DFT results

SCAN predicts that tetragonal Fe₂Ru₉Cu intermetallic [P4/mmm] (remark: doubtful: it includes the strain energy of another functional's geometry) has a heat of formation of 0.24 eV atom⁻¹.

WC gives cubic CaGeSe₂ [Fd3̄m] a conduction-band effective mass of 0.25 m_e.